Computed values

With r2SCAN, we obtain for the point defect Be_C in 4H-silicon carbide (4H polytype, Be displaced from the quasi-cubic C site into a vacancy-interstitial-like configuration, q = +4) a distance from Be to C (the 3 nearest C among the neighbors of Be and of its starting site) of 1.83 Å, a stretching force constant between Be and C (the 3 nearest C among the neighbors of Be and of its starting site) of 4.6 eV/Å², a distance from Be to Si (the 3 nearest Si among the neighbors of Be and of its starting site) of 2.32 Å, a stretching force constant between Be and Si (the 3 nearest Si among the neighbors of Be and of its starting site) of 4.8 eV/Å², a distance from Be to Si (the 4th to 5th nearest Si among the neighbors of Be and of its starting site) of 2.32 Å and a stretching force constant between Be and Si (the 4th to 5th nearest Si among the neighbors of Be and of its starting site) of 3.7 eV/Å².